dissociation of adsorbed (CH3)3CNH2 to adsorbed CH3C(CH2)(CH3)NH2 and H on Mo(110) with 2.3 preadsorbed acetylacetonate ligands per nm², 1.75 nm² cell, acac: acetylacetonate
functional: rev-vdW-DF2
remark: this method missed its lab check on clean surfaces' barriers; the layer has a lower arrangement that the search missed
activation energy from the adsorbed reactant: 0.74 eV